At the HSE06 level, a substitutional Zr impurity at the Hf site (Zr_Hf) (site 1 of 2) in ordered HfGe0.5Si0.5O4 (space group Cmm2) (on 1 of 8 sublattice sites) shows a calculated widest gap in the density of states around E_F of 4.605 eV and a calculated electronic gap between occupied and empty levels of 4.605 eV.